Simulation summary

| Compound | Space group | System | Theory | Lattice parameter a [Å] | Unit-cell parameter c [Å] | Volumetric mass density [g/cm3] | Average nearest-neighbor distance [Å] | Shortest center-to-vertex distance in the F coordination polyhedron [Å] | Largest F–ligand distance in the first coordination shell [Å] | expt. |
|---|---|---|---|---|---|---|---|---|---|---|
| CaFCl | P4/nmm | (001) plane strained biaxially by +1.5% | LDA | 3.837 | 6.514 | 3.274 | 2.506 | 2.306 | 2.306 | unstrained CaFCl (PbFCl type, P4/nmm): a = 3.9 Å |